Calculated properties

## W(110) with Zn in a quarter of its top layer
DFT (PBEsol) results
remark: the added element's arrangement is assumed
E$_{vac}$ − E$_F$: 4.78 eV

## gas-phase reaction SiCl3(NEtMe) → SiHCl3 + MeN=CHMe
transition-state theory on CCSD(T)//PBE0-D3(BJ) results
remark: not checked against measurements
log10[k∞(200 °C)/s⁻¹]: -19.5
log10[k∞(300 °C)/s⁻¹]: -13.8
log10[k∞(400 °C)/s⁻¹]: -9.8

## amorphous InGaZnO4 of low density (5.24 g/cm³), O atom (neighbours Zn at 1.96 Å (which has 4 O), Zn at 2.08 Å (4 O), Zn at 2.11 Å (4 O), In at 2.14 Å (5 O)), defect-free, quenched sample 4, 1 eV broadening, energy scale calibrated to ZnO's measured peak
r²SCAN with half a core hole results
remark: not checked against measurements; a learned potential made the glass
σ$_{peak}$ (O K-edge absorption, 1st of 2 peaks): 1.09 Mb
σ$_{abs}$ at O K-edge peak 2 of 2: 0.44 Mb

## gas-phase reaction AlEt2Cl + H2O → AlEtCl(OH) + C2H6
transition-state theory on r²SCAN-D4//PBE0-D3(BJ) results
remark: not checked against measurements; the reactants first form a complex; the barrier from the reactants' complex may be much higher
base-10 logarithm of the per-molecule reaction rate in s⁻¹ at 200 °C and p(co-reactant) = 100 Pa: 5.6
base-10 logarithm of the per-molecule reaction rate in s⁻¹ at 300 °C and p(co-reactant) = 100 Pa: 5.0
base-10 logarithm of the per-molecule reaction rate in s⁻¹ at 400 °C and p(co-reactant) = 100 Pa: 4.7

## a-InGaZnO (In:Ga:Zn = 1:1:4), In atom (bonded to 5 O and 1 H; to 5 O without the defect; 2.32 Å from the defect) at interstitial H (charge -1; as H on metal; nearest metals Ga at 1.5 Å, In at 2.3 Å, Zn at 2.5 Å, Zn at 2.5 Å and Zn at 3.1 Å)
LAK on r²SCAN geometries results
remark: such values missed their lab check, which had only other elements; a learned potential made the glass; usually not the lowest form at this charge; includes a lasting rearrangement of the glass
C_Q(¹¹⁵In): -140 MHz

## interstitial Rh in amorphous HfO$_2$, defect charge +2, E$_F$ at mid-gap, mean over cells (lowest-energy site in each)
r2SCAN meta-GGA results
remark: not checked against measurements; a learned potential made the glass; the glass settled further in some cells
dissolution energy relative to bulk Rh: 2.65 eV
dissolution energy with respect to a free Rh atom: -2.76 eV

## Si(100)-(2×1), with one H on each dimer atom, band of the antisymmetric Hf-Cl stretch of Cl bonded to Hf (2 modes per cell) at the reacting site after the step Si-H* + HfCl4 → Si-HfCl3* + HCl, 1.2 nm² cell
rev-vdW-DF2 results
remark: not checked against measurements; the product may have lower forms
infrared band strength per cell for out-of-plane polarisation: 0.7 km/mol

## rhombohedral lithium niobate (space group R3c), boron-on-lithium substitution (B$_{Li}$)
r²SCAN with HSE06 band edges results
remark: a further charge may be stable
maximum stable charge state: 2 e
minimum stable charge state: 0.00 e

## amorphous In-Zn oxide (In:Zn = 1:5), Zn atom (bonded to 4 O at 1.93 to 2.00 Å) (the lower in coupling of 2 such), defect-free, quenched sample 2
r2SCAN meta-GGA results
remark: such values missed their lab check; a learned potential made the glass
C_Q(⁶⁷Zn): -8.2 MHz
quadrupole asymmetry parameter η: 0.81

## incoming H atom adsorbed on Rh(111) with 4.0 I per nm² already on the surface, in-plane cell area 1.01 nm²
rev-vdW-DF2 results
remark: this method missed its lab check on clean surfaces
formation energy referenced to gas-phase H$_2$: -0.37 eV
E$_{ads}$ − E$_{ads}$(clean surface), positive if weaker: 0.15 eV

## gaseous GeH2(PH3), name: dihydrido(phosphine)germanium
ωB97M-V without VV10//ωB97X-D3(BJ) results
remark: not checked against measurements
isotropic static electronic polarizability: 10.6 Å^3

## Ir(111), with a quarter layer of O in fcc hollows (2×2), surface O atom (bonded to H and 2 Ir; 0.4 Å above the adsorbate-free surface's top heavy atom) beside the adsorbed product of the step RuCp2 → C10H9Ru* + H* (RuCp2 dissociates at a C-H bond of a ring), coverage 0.98 per nm²
r²SCAN on r²SCAN+rVV10 geometries results
remark: the product may have lower forms
Bader effective charge of oxygen in the ground state: -1.05 e
net Bader charge of the core-ionized oxygen atom, core-hole charge included: -0.81 e

## α-quartz SiO2 (space group P3221), B on Si's site next to Ga on Si's site, charge -1, spin 1/2, about C1 symmetry, nucleus: Si with 4 O at 1.59 to 1.63 Å, 3.77 Å from the atom with the most spin
HSE06 hybrid DFT results
remark: the isotropic part lacks core polarization
²⁹Si HFC A$_{xx}$ (principal value of smallest magnitude): -0.07 MHz
²⁹Si A-tensor principal component of second-largest magnitude: 0.72 MHz
largest-magnitude principal value of the ²⁹Si hyperfine tensor: 0.82 MHz

## SiH$_3$ adsorbed on the Ru(0001)(2×2)-O surface with O in hcp hollows at 1/4 ML, coverage 0.99 per nm², reacted: split into SiH2 (on O and Ru) and H (on Ru), 1 Si-H bond opened
vdW-DF2 results
remark: not checked against measurements; other products may be lower
reactive chemisorption energy, gas-phase reference (negative = exothermic): -2.83 eV

## the aqueous cleavage of the Si-N bond of Si(OH)3-NHCH3 (a cluster model of SiCN) by F⁻, 3 further explicit waters, etchant at 1 mol/L, associative path
ωB97M-V/C-PCM//B3LYP-D4 results
remark: this method missed its lab check; ωB97M-V's Si-N barriers are far below those from measured etch rates
activation free energy at 25 °C (largest rise from the reactants or any earlier minimum): 43.2 kJ mol⁻¹
base-10 logarithm of the per-bond Eyring rate in s⁻¹ at 25 °C and an etchant concentration of 1 mol L⁻¹: 5.2

## a-InGaZnO (In:Ga:Zn = 2:1:2), O atom (bonded to 1 In and 2 Ga; 2.79 Å from the defect) at interstitial H (charge -1; as a hydroxyl; nearest metals Zn at 2.5 Å, In at 2.6 Å, Ga at 2.6 Å, Zn at 2.6 Å and Zn at 2.7 Å)
r2SCAN meta-GGA results
remark: not checked against measurements; a learned potential made the glass; it may ionize in a larger cell; metals trap two of the electrons, and in HSE06 such forms are almost never as stable as charge +1; without the cell's charged background, about 0.2 eV higher per unit of positive charge; with the core hole its sign may differ
ΔE$_B$(O 1s, initial state) with respect to the pristine-film O average: 0.05 eV
defect-induced initial-state shift in the O 1s binding energy of the same atom: -0.10 eV